First-principles data

compound & symmetry & case & theory & remark & result \\
\hline
Sn$_2$GeSi & #115 & - & LAK & - & formation energy 0.1 eV per atom \\
TaNbP$_2$ & #174 & - & PET-OMAD-S (machine-learned potential) & - & stiffness matrix element C44 81.58 GPa \\
LaLuO$_3$ & #156 & - & SevenNet-0 (machine-learned potential) & - & mean atomic volume 15 Å3/atom \\
InSbNAs & #156 & - & DFT (PBE) & without LO-TO splitting & highest-frequency Γ mode without LO–TO splitting 430 1/cm \\
PbSiAs$_2$ & #160 & - & rev-vdW-DF2 & - & formation energy 0.1 eV per atom \\
In5GaBi6 & P-4m2 & +0.75% biaxial strain in the (100) plane & DFT (PBEsol) & - & calculated energy band gap 0.0 eV \\
LaCoP & P213 & - & DFT (PBE) & - & mean atomic volume 19 Å3/atom \\
ZrH & #131 & using the TiH cell parameters & LDA (VWN) & - & electronic DOS in a window of about ±0.2 eV centered on the Fermi energy 0.485 states/eV per atom \\
SrAl$_2$NbO$_6$ & #123 & - & DFT (PBE) & - & formation energy -2.5 eV per atom \\
SnZnS$_2$ & - & isolated sheet & PBE0@PBE & doubtful & E$_{vac}$ − E$_{VBM}$ 7.2 eV \\
C$_3$Si & #186 & - & DFT (PBE) & - & lowest q = 0 optical phonon frequency ν$_{opt}$ (minus sign if imaginary) 205.6 1/cm \\
Sr$_2$HfMnO$_6$ & #123 & - & DFT (PBEsol) & not the ground state & mean atomic volume 12 Å3/atom \\